Simulation summary

Task: estimate the DFT-r2SCAN result for rhombohedral LaO6Sr2Ta in R-3 (fixed Ca2LaTaO6 cell).
Answer: conduction-band effective mass 0.76 m_0

Q: What does DFT-HSE06 give for tetragonal Cl5CuFr2 in P4/mmm ((001) biaxial strain, ε = +1.5%) (remark: doubtful: the k-mesh, or the interpolation on it, may be too coarse)?
A: The largest local spin magnetic moment μ_spin is 0.403 μ_B.